r2SCAN+rVV10 predicts that the (100) surface of BiSbSe3 (Pnma) has an ionization potential (IP) of 5.46 eV.
r2SCAN+rVV10 gives Zr3Te2 (I4/mmm) a formation enthalpy of -0.85 eV/atom.